Calculated properties

At the r2SCAN level, a Ga atom (bonded to 4 O; 3.20 Å from the defect) at an O vacancy (charge +2; the missing O was bonded to 1 In, 1 Ga and 1 Zn; nearest metals Zn at 1.9 Å, In at 2.2 Å, Ga at 2.5 Å, Ga at 3.2 Å and Ga at 3.3 Å) in low-density amorphous InGaZnO4 (4.75 g/cm³) (remark: not checked against measurements; a learned potential made the glass; without the cell's charged background, about 0.2 eV higher per unit of positive charge; with the core hole its sign may differ) shows a Ga 1s binding energy shift in the initial-state approximation, relative to the Ga mean in the pristine film of 0.59 eV and an initial-state chemical shift of the Ga 1s XPS binding energy from the same atom's defect-free value of 0.69 eV.